Calculated properties

Rh₅SrGe₃ (Pnma, no. 62), no spin / DFT (r2SCAN) / volume per atom: 16.3 Å³ per atom
GdY3RuI5 (P1) / DFT (r2SCAN) / volume per atom: 35.1 Å³ per atom
PtAg₃SbTe₄ (Pc, no. 7) / r2SCAN+rVV10 / volume per atom: 25.1 Å³ per atom
W₇Ge₃ (P4/nmm, no. 129) / DFT (r2SCAN) / volume per atom: 15.4 Å³ per atom
Pd₅CoGe₃ (Amm2, no. 38) / DFT (r2SCAN) / volume per atom: 14.8 Å³ per atom
Mn2ZnC (P63/mmc) / DFT (r2SCAN) / volume per atom: 11.4 Å³ per atom